O grain-boundary diffusion in fcc Ir along the Σ5 (210)[001] symmetric tilt boundary was studied in GGA-PBEsol (remark: the same calculation in r2SCAN missed its lab check), where its segregation energy from its most stable site in bulk Ir (negative if bound) equals -1.55 eV.

Within GGA-PBEsol, diffusive transport of chlorine along the Ir(111)/TiN(111) coincidence interface (TiN terminated by N) (near-coincidence 16:13 cell, rotated through 13.9°, TiN layer under 0.8% and 0.8% in-plane strain) (remark: the same calculation in r2SCAN missed its lab check; an idealized interface) is found to have a segregation energy from its most stable site in bulk Ir (negative if bound) of -3.61 eV.